Calculated properties

r²SCAN+rVV10 run on butanal adsorbed on bare Co(0001), coverage 1.19 per nm², intact finished: shortest O_ads–Co_surf bond distance = 2.00 Å, shortest C_ads–Co_surf bond distance = 1.99 Å, largest change in carbon-oxygen bond length on adsorption = 0.169 Å, largest change in carbon-hydrogen bond length on adsorption = -0.023 Å, largest Δd(C-C) on adsorption = 0.016 Å
r²SCAN+rVV10 run on OH adsorbed on a bare CoSi2(111) slab with a Si-Co-Si surface trilayer, coverage 0.91 per nm², intact finished: shortest O_ads–Co_surf bond distance = 2.13 Å, shortest O_ads–Si_surf bond distance = 1.71 Å, largest change in oxygen-hydrogen bond length on adsorption = -0.005 Å